compound & space group & system & method & result \\
\hline
tetragonal MgCd$_3$Se$_4$ & I$\bar{4}$2m, tetragonal & face: (0 0 1) & r²SCAN+rVV10 & mean surface energy of the equilibrium shape 0.52 J/m²; share of the equilibrium shape on its main form of face 63 %; flatness of the equilibrium shape 1.02; elongation of the equilibrium shape 1; sphericity of the equilibrium shape 0.91; formation energy of a 5 nm particle -0.787 eV per atom \\
monoclinic Ca$_2$Sb$_2$S$_5$(100) & P2$_1$/c, monoclinic & - & r²SCAN+rVV10 & ionization potential 4.69 eV \\
tetragonal In$_2$AlAs$_3$ & I$\bar{4}$m2, tetragonal & - & r²SCAN+rVV10 & calculated band gap 0.83 eV \\
trigonal CaCrTeO$_6$ & P312, trigonal & - & r²SCAN+rVV10 & shear modulus 56 GPa; Young's modulus 146 GPa \\
MgZnSn2As4 & I-4 & - & r²SCAN+rVV10 & shear modulus 29 GPa; Young's modulus 75 GPa \\
triclinic In$_3$Al$_8$Sb$_{12}$As(001) & P1, triclinic & - & r2SCAN & surface energy 0.47 J/m² \\
double perovskite Ba$_2$MgWO$_6$ & Fm$\bar{3}$m, cubic & - & r²SCANh & calculated least direct gap 4.23 eV; density 7.24 g/cm³; energy above competing phases -53 meV/atom \\
rhombohedral Y$_3$VO$_6$ & R$\bar{3}$, rhombohedral & - & r2SCAN & density 5.06 g/cm³; energy above competing phases 27 meV/atom; cohesive energy 6.97 eV/atom \\
tetragonal Rb$_4$SiS$_4$ & P4$_2$/nmc, tetragonal & - & HSE06 & calculated band gap 3.85 eV \\
Cu3InTe4 & P-4m2 & - & r²SCAN+rVV10 & net magnetic moment 0.00 μB per atom \\
orthorhombic ZrRhZn & Cmcm, orthorhombic & - & r2SCAN & density 8.55 g/cm³; energy above competing phases -41 meV/atom; cohesive energy 4.92 eV/atom; states at Fermi level 0.47 per eV per atom \\
tetragonal ZnGa$_2$SiAs$_4$ & I$\bar{4}$2m, tetragonal & - & r²SCAN+rVV10 & density 5.06 g/cm³; energy above competing phases 1 meV/atom; cohesive energy 3.45 eV/atom \\